Computed values

ωB97X-V run on product-side complex on the gas-phase ligand-exchange pathway from ReCl₅ + SiH(CH₃)₃ to ReHCl₄ + SiCl(CH₃)₃, triplet finished: overall charge on the first reactant's atoms by Hirshfeld (stockholder) partitioning = -0.21 e, integrated spin density on the atoms of reactant 1 = 2.01
ωB97X-V run on gas-phase complex formed between ReCl₅ and CH₃CH(CH₃)OH before protolysis releases HCl and leaves Re(CH₃CH(CH₃)O)Cl₄, triplet finished: overall charge on the first reactant's atoms by Hirshfeld (stockholder) partitioning = -0.26 e, integrated spin density on the atoms of reactant 1 = 1.98
ωB97X-V run on reactant complex of the gas-phase ligand exchange NiH(tmeda)Cl + BH3 → NiH2(tmeda) + BH2Cl, triplet; tmeda: tetramethylethylenediamine finished: overall charge on the first reactant's atoms by Hirshfeld (stockholder) partitioning = 0.29 e, integrated spin density on the atoms of reactant 1 = 1.85
ωB97X-V run on intermediate of the gas-phase reaction Mo(N(CH3)2)4 + cyclo[OSiH2OSiH2] → Mo(OSiH2OSiH2N(CH3)2)(N(CH3)2)3, singlet, with both the old and the new bonds; second reactant: a molecular model of a siloxane ring of two Si; surface modeled: silica finished: overall charge on the first reactant's atoms by Hirshfeld (stockholder) partitioning = 0.26 e